Simulation summary

Formula	Space group	Method	Result
K3CeNp2S6	#12	r²SCAN+rVV10	site-resolved magnetic moment (Ce) 1.04 Bohr magnetons; site-resolved magnetic moment (Np) 3.63 Bohr magnetons
AgCr2Te4	#227	r²SCAN+rVV10	site-resolved magnetic moment (Ag) -0.05 Bohr magnetons; site-resolved magnetic moment (Cr) 3.11 Bohr magnetons; site-resolved magnetic moment (Te) -0.17 Bohr magnetons